Relaxed structures from a DFT study of Ru substituting for Ni at the (111) twin boundary in MnP-type NiSi

They can include metastable forms and reference structures, such as a clean host or a free molecule. Learned potentials proposed many of the starting structures, and made any amorphous part.

A slab (Ni119RuSi120), relaxed in r2SCAN with the first 42 atoms held:
240
Lattice="10.3848 6.2326 0 -7.9396 6.2326 0 0 0 37.08" pbc="T T F"
Si -6.46 6.604 17.323
Si -0.352 6.603 17.323
Si 5.756 6.603 17.323
Ni -4.723 5.061 17.432
Ni 1.385 5.062 17.432
Ni 7.494 5.061 17.432
Si -2.501 4.282 17.643
Si 3.607 4.282 17.643
Si 1.776 10.515 17.643
Ni 2.162 2.571 17.686
Si -0.055 3.265 17.675
Ni 0.33 8.804 17.686
Ni 6.438 8.804 17.686
Si -1.886 9.498 17.675
Si 4.222 9.498 17.675
Si -4.05 7.264 17.844
Si 2.059 7.263 17.844
Si 8.167 7.263 17.844
Ni 0.085 1.333 18.978
Ni -0.811 5.036 18.977
Ni 5.298 5.035 18.977
Ni -1.746 7.565 18.978
Ni 4.362 7.565 18.978
Ni 3.466 11.268 18.977
Si -4.04 7.27 20.108
Si 2.068 7.269 20.108
Si 8.176 7.269 20.108
Ni 2.168 2.575 20.275
Si -0.048 3.268 20.272
Si -2.494 4.283 20.309
Si 3.614 4.283 20.309
Ni 0.337 8.808 20.275
Ni 6.445 8.808 20.275
Si -1.879 9.5 20.272
Si 4.229 9.5 20.272
Si 1.783 10.516 20.309
Ni -4.713 5.064 20.511
Ni 1.395 5.064 20.511
Ni 7.504 5.064 20.511
Si -6.449 6.605 20.629
Si -0.341 6.605 20.629
Si 5.767 6.605 20.629
Ni -0.958 0.999 6.498
Ni -2.79 7.232 6.497
Ni 3.318 7.232 6.497
Ni -1.7 4.899 6.86
Ni 4.408 4.898 6.86
Ni 2.576 11.131 6.86
Si -5.63 5.254 7.184
Si 0.478 5.254 7.184
Si 6.587 5.254 7.184
Si 0.718 1.933 7.529
Si -1.791 2.802 7.473
Si 4.317 2.802 7.473
Si -1.114 8.165 7.529
Si 4.994 8.165 7.528
Si 2.486 9.034 7.472
Ni -3.951 3.649 7.609
Ni 2.157 3.649 7.609
Ni 0.326 9.882 7.609
Ni -5.073 7.369 7.868
Ni 1.035 7.369 7.868
Ni 7.143 7.369 7.868
Si -3.355 5.817 8.052
Si 2.753 5.817 8.052
Si 8.861 5.817 8.052
Ni -7.152 6.217 8.805
Ni -1.044 6.217 8.806
Ni 5.064 6.217 8.805
Ni -0.139 3.712 8.914
Ni 5.969 3.712 8.914
Ni 4.137 9.945 8.914
Si -4.018 4.027 9.793
Si 2.09 4.027 9.793
Si 0.259 10.259 9.793
Ni -2.256 2.536 9.916
Ni 3.852 2.536 9.916
Ni 2.021 8.769 9.916
Si 0.002 1.758 10.109
Si -5.477 6.989 10.11
Si 0.631 6.989 10.11
Si 6.739 6.989 10.109
Si -1.829 7.99 10.109
Si 4.279 7.99 10.109
Ni -3.238 6.22 10.314
Ni 2.87 6.22 10.314
Ni 8.978 6.22 10.314
Si -1.514 4.673 10.481
Si 4.594 4.673 10.481
Si 2.762 10.905 10.481
Ni -5.391 4.995 11.281
Ni 0.717 4.995 11.281
Ni 6.825 4.995 11.281
Ni 1.691 2.501 11.529
Ni -0.14 8.733 11.529
Ni 5.968 8.733 11.529
Si -2.159 2.814 12.207
Si 3.949 2.814 12.206
Si 2.118 9.047 12.206
Ni -0.444 1.292 12.439
Ni -2.275 7.525 12.439
Ni 3.833 7.525 12.439
Si -3.675 5.759 12.604
Si 2.433 5.759 12.604
Si 8.542 5.759 12.604
Si -6.136 6.748 12.669
Si -0.028 6.748 12.669
Si 6.08 6.748 12.669
Ni -1.427 4.984 12.791
Ni 4.681 4.984 12.791
Ni 2.849 11.216 12.791
Si 0.281 3.453 13.023
Si -1.55 9.685 13.023
Si 4.558 9.685 13.023
Ni -3.56 3.759 13.736
Ni 2.548 3.759 13.736
Ni 0.717 9.991 13.736
Ni -4.41 7.507 13.989
Ni 1.698 7.507 13.989
Ni 7.806 7.507 13.989
Si -0.323 1.557 14.73
Si -2.154 7.79 14.73
Si 3.954 7.79 14.73
Ni -6.544 6.264 14.981
Ni -0.436 6.264 14.98
Ni 5.672 6.264 14.98
Si -1.845 4.519 15.085
Si 4.263 4.519 15.084
Si 2.432 10.751 15.085
Si -4.31 5.504 15.171
Si 1.798 5.504 15.171
Si 7.906 5.504 15.171
Ni 0.404 3.722 15.306
Ni -1.428 9.954 15.306
Ni 4.681 9.954 15.307
Si 2.116 2.201 15.479
Si 0.284 8.434 15.48
Si 6.393 8.434 15.479
Ni -1.717 2.547 16.219
Ni -3.549 8.78 16.219
Ni 2.559 8.78 16.219
Ni -2.574 6.267 16.495
Ni 3.534 6.267 16.495
Ni 9.642 6.267 16.494
Ni -2.56 6.27 21.453
Ni 3.548 6.272 21.451
Ni 9.656 6.271 21.451
Ni -1.709 2.554 21.733
Ni -3.538 8.782 21.736
Ni 2.57 8.781 21.736
Si 2.128 2.2 22.475
Si 0.298 8.427 22.479
Si 6.401 8.434 22.475
Ni 0.418 3.725 22.636
Ni -1.411 9.95 22.634
Ni 4.692 9.953 22.639
Si -4.3 5.506 22.775
Si 1.811 5.504 22.774
Si 7.917 5.502 22.769
Si -1.83 4.525 22.878
Si 4.279 4.525 22.863
Si 2.443 10.755 22.863
Ni -6.535 6.266 22.974
Ni -0.424 6.266 22.988
Ni 5.684 6.267 22.977
Si -0.308 1.568 23.212
Si -2.144 7.79 23.223
Si 3.964 7.789 23.221
Ni 7.821 7.506 23.95
Ni -4.398 7.505 23.965
Ni 1.709 7.491 23.971
Ni -3.553 3.763 24.21
Ni 2.564 3.763 24.203
Ni 0.73 9.989 24.206
Si 0.304 3.463 24.93
Si -1.527 9.687 24.924
Si 4.576 9.674 24.929
Ni -1.418 4.991 25.191
Ni 4.699 4.993 25.16
Ni 2.863 11.213 25.155
Si 8.558 5.758 25.331
Si -6.114 6.734 25.284
Si -0.001 6.733 25.311
Si 6.11 6.746 25.292
Si 2.445 5.742 25.368
Si -3.658 5.759 25.355
Ni -0.417 1.291 25.492
Ni -2.254 7.524 25.519
Ni 3.853 7.511 25.508
Si -2.141 2.815 25.705
Si 3.975 2.826 25.71
Si 2.133 9.038 25.722
Ni 1.729 2.499 26.412
Ni -0.12 8.731 26.432
Ni 5.996 8.733 26.435
Ni -5.366 4.975 26.664
Ni 0.742 4.97 26.707
Ni 6.854 4.99 26.66
Si 2.769 10.889 27.449
Si -1.509 4.694 27.512
Si 4.6 4.695 27.467
Ni -3.223 6.209 27.648
Ni 2.888 6.223 27.643
Ni 9.017 6.21 27.605
Si 0.034 1.727 27.79
Si -5.466 6.968 27.827
Si -1.793 7.973 27.846
Si 4.312 7.964 27.823
Si 0.623 6.961 27.885
Si 6.76 6.951 27.887
Ni -2.258 2.491 27.953
Ni 3.893 2.513 27.968
Ni 2.029 8.735 27.993
Si -3.98 4.036 28.198
Si 2.182 4.06 28.205
Si 0.327 10.297 28.168
Ni 6.02 3.761 28.924
Ni 4.148 9.945 28.949
Ru -0.148 3.674 29.152
Ni -7.16 6.149 29.2
Ni 5.053 6.206 29.244
Ni -1.097 6.274 29.28
Si -3.203 5.811 30.039
Si 2.936 5.899 30.025
Si 8.981 5.968 29.997
Ni -4.986 7.347 30.027
Ni 1.04 7.428 30.103
Ni 7.102 7.394 30.15
Si 0.818 1.855 30.25
Si -2.002 2.954 30.304
Ni 0.366 9.908 30.339
Si 4.386 2.797 30.353
Ni -4.085 3.632 30.389
Ni 2.277 3.631 30.394
Si 4.816 8.173 30.388
Si -1.214 8.271 30.402
Si 2.49 9.096 30.351
Si 6.702 5.227 30.617
Si -5.56 5.264 30.61
Si 0.659 5.326 30.615

A slab (Ni119RuSi120), relaxed in r2SCAN with the first 42 atoms held:
240
Lattice="10.3848 6.2326 0 -7.9396 6.2326 0 0 0 37.08" pbc="T T F"
Si -6.46 6.604 17.323
Si -0.352 6.603 17.323
Si 5.756 6.603 17.323
Ni -4.723 5.061 17.432
Ni 1.385 5.062 17.432
Ni 7.494 5.061 17.432
Si -2.501 4.282 17.643
Si 3.607 4.282 17.643
Si 1.776 10.515 17.643
Ni 2.162 2.571 17.686
Si -0.055 3.265 17.675
Ni 0.33 8.804 17.686
Ni 6.438 8.804 17.686
Si -1.886 9.498 17.675
Si 4.222 9.498 17.675
Si -4.05 7.264 17.844
Si 2.059 7.263 17.844
Si 8.167 7.263 17.844
Ni 0.085 1.333 18.978
Ni -0.811 5.036 18.977
Ni 5.298 5.035 18.977
Ni -1.746 7.565 18.978
Ni 4.362 7.565 18.978
Ni 3.466 11.268 18.977
Si -4.04 7.27 20.108
Si 2.068 7.269 20.108
Si 8.176 7.269 20.108
Ni 2.168 2.575 20.275
Si -0.048 3.268 20.272
Si -2.494 4.283 20.309
Si 3.614 4.283 20.309
Ni 0.337 8.808 20.275
Ni 6.445 8.808 20.275
Si -1.879 9.5 20.272
Si 4.229 9.5 20.272
Si 1.783 10.516 20.309
Ni -4.713 5.064 20.511
Ni 1.395 5.064 20.511
Ni 7.504 5.064 20.511
Si -6.449 6.605 20.629
Si -0.341 6.605 20.629
Si 5.767 6.605 20.629
Ni -0.966 1.003 6.496
Ni -2.798 7.235 6.497
Ni 3.31 7.236 6.497
Ni -1.707 4.902 6.858
Ni 4.401 4.902 6.858
Ni 2.57 11.135 6.858
Si -5.636 5.256 7.183
Si 0.472 5.257 7.183
Si 6.58 5.257 7.183
Si 0.711 1.935 7.527
Si -1.797 2.805 7.472
Si 4.311 2.805 7.472
Si -1.12 8.168 7.527
Si 4.988 8.168 7.527
Si 2.479 9.038 7.472
Ni -3.958 3.652 7.608
Ni 2.151 3.652 7.608
Ni 0.319 9.885 7.608
Ni -5.08 7.372 7.867
Ni 1.028 7.372 7.867
Ni 7.136 7.372 7.867
Si -3.361 5.82 8.051
Si 2.747 5.82 8.051
Si 8.855 5.82 8.051
Ni -7.157 6.219 8.805
Ni -1.049 6.219 8.805
Ni 5.059 6.219 8.805
Ni -0.145 3.714 8.913
Ni 5.963 3.714 8.913
Ni 4.132 9.947 8.913
Si -4.023 4.029 9.792
Si 2.085 4.029 9.792
Si 0.254 10.261 9.792
Ni -2.261 2.538 9.915
Ni 3.847 2.538 9.915
Ni 2.016 8.771 9.915
Si -0.002 1.76 10.108
Si -5.482 6.991 10.108
Si 0.626 6.991 10.108
Si 6.734 6.991 10.108
Si -1.834 7.992 10.108
Si 4.275 7.992 10.108
Ni -3.242 6.222 10.314
Ni 2.866 6.222 10.314
Ni 8.974 6.221 10.314
Si -1.519 4.675 10.48
Si 4.59 4.675 10.48
Si 2.758 10.907 10.48
Ni -5.395 4.997 11.281
Ni 0.713 4.997 11.281
Ni 6.821 4.997 11.28
Ni 1.688 2.502 11.528
Ni -0.144 8.735 11.528
Ni 5.964 8.735 11.528
Si -2.162 2.816 12.206
Si 3.946 2.816 12.206
Si 2.114 9.049 12.206
Ni -0.447 1.294 12.438
Ni -2.279 7.527 12.438
Ni 3.83 7.527 12.439
Si -3.678 5.76 12.603
Si 2.43 5.76 12.603
Si 8.539 5.76 12.603
Si -6.139 6.75 12.669
Si -0.031 6.75 12.669
Si 6.077 6.749 12.669
Ni -1.43 4.985 12.79
Ni 4.678 4.985 12.79
Ni 2.847 11.217 12.79
Si 0.278 3.454 13.023
Si -1.553 9.687 13.023
Si 4.555 9.687 13.023
Ni -3.562 3.76 13.736
Ni 2.546 3.76 13.736
Ni 0.715 9.992 13.736
Ni -4.412 7.508 13.989
Ni 1.696 7.508 13.989
Ni 7.804 7.508 13.989
Si -0.324 1.558 14.729
Si -2.156 7.791 14.729
Si 3.953 7.79 14.729
Ni -6.545 6.265 14.98
Ni -0.438 6.265 14.98
Ni 5.671 6.265 14.98
Si -1.846 4.519 15.084
Si 4.262 4.519 15.084
Si 2.431 10.752 15.084
Si -4.311 5.505 15.171
Si 1.797 5.505 15.171
Si 7.905 5.505 15.171
Ni 0.403 3.722 15.306
Ni -1.429 9.955 15.306
Ni 4.68 9.955 15.307
Si 2.115 2.202 15.479
Si 0.283 8.434 15.48
Si 6.391 8.434 15.479
Ni -1.718 2.548 16.219
Ni -3.549 8.781 16.219
Ni 2.559 8.781 16.219
Ni -2.574 6.267 16.494
Ni 3.534 6.267 16.495
Ni 9.642 6.267 16.494
Ni -2.56 6.269 21.452
Ni 3.547 6.269 21.45
Ni 9.655 6.269 21.451
Ni -1.707 2.552 21.734
Ni -3.538 8.782 21.735
Ni 2.568 8.784 21.733
Si 2.13 2.197 22.479
Si 0.293 8.431 22.476
Si 6.404 8.432 22.475
Ni 0.419 3.72 22.637
Ni -1.417 9.952 22.64
Ni 4.695 9.954 22.632
Si -4.299 5.507 22.775
Si 1.809 5.501 22.773
Si 7.915 5.504 22.771
Si -1.831 4.523 22.872
Si 4.273 4.521 22.866
Si 2.444 10.756 22.87
Ni -6.534 6.266 22.979
Ni -0.425 6.265 22.979
Ni 5.681 6.265 22.975
Si -0.31 1.561 23.217
Si -2.144 7.788 23.221
Si 3.964 7.792 23.213
Ni -4.398 7.501 23.971
Ni 1.71 7.501 23.958
Ni 7.819 7.506 23.956
Ni -3.552 3.763 24.208
Ni 2.561 3.755 24.213
Ni 0.724 9.991 24.209
Si 0.303 3.456 24.933
Si -1.534 9.675 24.929
Si 4.572 9.683 24.92
Ni -1.413 4.989 25.176
Ni 4.696 4.981 25.159
Ni 2.859 11.22 25.168
Si 2.445 5.752 25.337
Si 8.556 5.76 25.336
Si -6.116 6.742 25.297
Si -0.002 6.739 25.299
Si 6.102 6.739 25.285
Si -3.659 5.754 25.357
Ni -0.424 1.291 25.503
Ni -2.253 7.516 25.512
Ni 3.851 7.52 25.499
Si -2.142 2.818 25.714
Si 3.962 2.808 25.744
Si 2.127 9.045 25.716
Ni 1.711 2.499 26.442
Ni -0.13 8.725 26.445
Ni 5.985 8.729 26.422
Ni -5.373 4.971 26.669
Ni 0.752 4.974 26.686
Ni 6.852 4.982 26.656
Si -1.506 4.685 27.488
Si 4.597 4.674 27.459
Si 2.766 10.92 27.474
Ni -3.224 6.204 27.639
Ni 2.888 6.211 27.607
Ni 8.999 6.218 27.613
Si 0.023 1.74 27.823
Si -1.811 7.958 27.841
Si 4.301 7.96 27.81
Si 0.632 6.945 27.886
Si -5.482 6.956 27.866
Si 6.736 6.954 27.863
Ni -2.246 2.495 27.972
Ni 3.87 2.509 28.019
Ni 2.024 8.736 27.973
Si -3.965 4.039 28.178
Si 2.159 4.049 28.207
Si 0.321 10.294 28.172
Ni 6.017 3.728 28.915
Ni -0.151 3.708 28.981
Ni 4.14 9.931 28.955
Ni -7.212 6.215 29.241
Ni 5.005 6.197 29.216
Ni -1.102 6.211 29.267
Si -3.233 5.835 30.023
Si 8.961 5.917 30.002
Si 2.834 6.046 30.015
Ni -5.056 7.317 30.072
Ni 0.95 7.428 30.118
Ni 7.096 7.365 30.093
Si -1.82 2.786 30.331
Ni -3.967 3.598 30.347
Si 2.476 9.017 30.347
Ni 0.346 9.893 30.345
Si 0.619 1.972 30.407
Si -1.241 8.249 30.405
Si 4.849 8.173 30.378
Si 4.395 2.706 30.459
Ru 2.218 3.671 30.459
Si -5.54 5.212 30.57
Si 6.667 5.218 30.585
Si 0.555 5.284 30.598

A slab (Ni119RuSi120), relaxed in r2SCAN with the first 42 atoms held:
240
Lattice="10.3848 6.2326 0 -7.9396 6.2326 0 0 0 37.08" pbc="T T F"
Si -6.46 6.604 17.323
Si -0.352 6.603 17.323
Si 5.756 6.603 17.323
Ni -4.723 5.061 17.432
Ni 1.385 5.062 17.432
Ni 7.494 5.061 17.432
Si -2.501 4.282 17.643
Si 3.607 4.282 17.643
Si 1.776 10.515 17.643
Ni 2.162 2.571 17.686
Si -0.055 3.265 17.675
Ni 0.33 8.804 17.686
Ni 6.438 8.804 17.686
Si -1.886 9.498 17.675
Si 4.222 9.498 17.675
Si -4.05 7.264 17.844
Si 2.059 7.263 17.844
Si 8.167 7.263 17.844
Ni 0.085 1.333 18.978
Ni -0.811 5.036 18.977
Ni 5.298 5.035 18.977
Ni -1.746 7.565 18.978
Ni 4.362 7.565 18.978
Ni 3.466 11.268 18.977
Si -4.04 7.27 20.108
Si 2.068 7.269 20.108
Si 8.176 7.269 20.108
Ni 2.168 2.575 20.275
Si -0.048 3.268 20.272
Si -2.494 4.283 20.309
Si 3.614 4.283 20.309
Ni 0.337 8.808 20.275
Ni 6.445 8.808 20.275
Si -1.879 9.5 20.272
Si 4.229 9.5 20.272
Si 1.783 10.516 20.309
Ni -4.713 5.064 20.511
Ni 1.395 5.064 20.511
Ni 7.504 5.064 20.511
Si -6.449 6.605 20.629
Si -0.341 6.605 20.629
Si 5.767 6.605 20.629
Ni -0.961 1 6.498
Ni -2.792 7.233 6.498
Ni 3.316 7.233 6.498
Ni -1.702 4.9 6.86
Ni 4.406 4.9 6.86
Ni 2.574 11.132 6.86
Si -5.632 5.254 7.185
Si 0.477 5.254 7.185
Si 6.585 5.254 7.185
Si 0.716 1.933 7.529
Si -1.793 2.803 7.473
Si 4.315 2.803 7.473
Si -1.116 8.166 7.529
Si 4.992 8.166 7.529
Si 2.484 9.035 7.473
Ni -3.953 3.65 7.609
Ni 2.155 3.65 7.609
Ni 0.324 9.882 7.609
Ni -5.075 7.37 7.869
Ni 1.033 7.37 7.869
Ni 7.141 7.37 7.869
Si -3.357 5.818 8.052
Si 2.751 5.818 8.052
Si 8.859 5.818 8.052
Ni -7.154 6.217 8.806
Ni -1.045 6.217 8.806
Ni 5.063 6.217 8.806
Ni -0.141 3.713 8.914
Ni 5.967 3.713 8.914
Ni 4.136 9.945 8.914
Si -4.02 4.028 9.793
Si 2.089 4.028 9.793
Si 0.257 10.26 9.793
Ni -2.258 2.537 9.916
Ni 3.851 2.537 9.916
Ni 2.019 8.77 9.916
Si 0.001 1.758 10.109
Si -5.479 6.99 10.11
Si 0.629 6.99 10.11
Si 6.737 6.99 10.11
Si -1.83 7.991 10.109
Si 4.278 7.991 10.109
Ni -3.239 6.22 10.315
Ni 2.869 6.22 10.315
Ni 8.977 6.22 10.315
Si -1.516 4.673 10.481
Si 4.593 4.673 10.481
Si 2.761 10.906 10.481
Ni -5.393 4.996 11.281
Ni 0.715 4.996 11.281
Ni 6.823 4.996 11.281
Ni 1.69 2.501 11.529
Ni -0.141 8.734 11.529
Ni 5.967 8.734 11.529
Si -2.16 2.815 12.207
Si 3.948 2.815 12.207
Si 2.116 9.048 12.207
Ni -0.445 1.293 12.439
Ni -2.276 7.526 12.439
Ni 3.832 7.526 12.439
Si -3.676 5.759 12.604
Si 2.433 5.759 12.604
Si 8.541 5.759 12.604
Si -6.137 6.749 12.669
Si -0.029 6.748 12.669
Si 6.079 6.748 12.669
Ni -1.428 4.984 12.791
Ni 4.68 4.984 12.791
Ni 2.848 11.217 12.791
Si 0.28 3.453 13.023
Si -1.551 9.686 13.023
Si 4.557 9.686 13.023
Ni -3.561 3.759 13.736
Ni 2.547 3.759 13.736
Ni 0.716 9.992 13.736
Ni -4.41 7.508 13.99
Ni 1.698 7.508 13.99
Ni 7.806 7.508 13.99
Si -0.323 1.558 14.73
Si -2.154 7.79 14.73
Si 3.954 7.79 14.73
Ni -6.544 6.265 14.98
Ni -0.436 6.265 14.98
Ni 5.672 6.265 14.98
Si -1.845 4.519 15.085
Si 4.263 4.519 15.084
Si 2.432 10.751 15.085
Si -4.31 5.504 15.171
Si 1.798 5.504 15.171
Si 7.906 5.504 15.171
Ni 0.403 3.722 15.307
Ni -1.428 9.955 15.307
Ni 4.68 9.955 15.307
Si 2.115 2.201 15.479
Si 0.284 8.434 15.48
Si 6.392 8.434 15.48
Ni -1.717 2.548 16.219
Ni -3.549 8.78 16.219
Ni 2.559 8.78 16.219
Ni -2.574 6.267 16.495
Ni 3.534 6.267 16.495
Ni 9.643 6.267 16.495
Ni -2.559 6.272 21.449
Ni 3.548 6.269 21.45
Ni 9.655 6.268 21.452
Ni -1.708 2.552 21.734
Ni -3.536 8.782 21.736
Ni 2.569 8.784 21.736
Si 2.13 2.203 22.478
Si 0.295 8.431 22.478
Si 6.4 8.43 22.471
Ni 0.421 3.723 22.634
Ni -1.414 9.951 22.641
Ni 4.694 9.954 22.633
Si -4.302 5.51 22.77
Si 1.81 5.509 22.774
Si 7.916 5.5 22.771
Si -1.83 4.528 22.864
Si 4.275 4.521 22.87
Si 2.446 10.755 22.874
Ni -6.536 6.269 22.98
Ni -0.424 6.27 22.983
Ni 5.681 6.265 22.977
Si -0.308 1.563 23.212
Si -2.143 7.79 23.226
Si 3.965 7.792 23.218
Ni -4.398 7.507 23.963
Ni 1.711 7.507 23.964
Ni 7.82 7.502 23.95
Ni -3.554 3.761 24.195
Ni 2.556 3.765 24.216
Ni 0.724 9.988 24.215
Si 0.303 3.455 24.928
Si -1.529 9.677 24.936
Si 4.573 9.687 24.922
Ni -1.41 4.996 25.156
Ni 4.696 4.985 25.168
Ni 2.862 11.223 25.172
Si -3.658 5.758 25.329
Si 2.451 5.764 25.346
Si 8.555 5.757 25.336
Si -6.112 6.748 25.3
Si 0.001 6.748 25.31
Si 6.107 6.735 25.287
Ni -0.421 1.286 25.496
Ni -2.252 7.525 25.522
Ni 3.857 7.524 25.508
Si -2.14 2.817 25.692
Si 3.96 2.815 25.725
Si 2.128 9.047 25.725
Ni 1.707 2.503 26.448
Ni 5.991 8.726 26.414
Ni -0.138 8.718 26.473
Ni -5.354 4.978 26.665
Ni 0.757 4.991 26.674
Ni 6.859 4.98 26.664
Si -1.499 4.657 27.436
Si 4.621 4.689 27.477
Si 2.783 10.913 27.482
Ni -3.242 6.177 27.601
Ni 2.913 6.223 27.624
Ni 9.003 6.201 27.61
Si 0.046 1.684 27.816
Si 4.313 7.989 27.829
Ni -2.228 2.493 27.944
Si -5.467 6.944 27.894
Si 0.639 6.945 27.92
Si 6.753 6.958 27.86
Si -1.807 7.924 27.883
Ni 3.882 2.499 27.986
Ni 2.035 8.728 27.979
Si -3.965 4.02 28.169
Si 2.203 4.07 28.178
Si 0.331 10.285 28.184
Ni -0.026 3.671 28.837
Ni 6.015 3.729 28.943
Ni 4.153 9.964 28.98
Ni 5.051 6.23 29.249
Ni -7.202 6.208 29.264
Ru -1.136 6.067 29.375
Si 2.916 5.909 30.017
Si 8.994 5.904 30.012
Si -3.392 5.985 29.988
Ni -5.156 7.396 30.136
Ni 1.076 7.366 30.15
Ni 7.167 7.437 30.074
Si -1.727 2.898 30.273
Si 2.497 9.043 30.341
Si 0.599 2.031 30.382
Si 4.344 2.746 30.376
Ni 2.237 3.634 30.353
Ni -3.915 3.687 30.352
Si -1.229 8.232 30.413
Si 4.922 8.229 30.396
Ni 0.342 9.878 30.352
Si 6.718 5.272 30.574
Si -5.594 5.225 30.688
Si 0.655 5.173 30.651
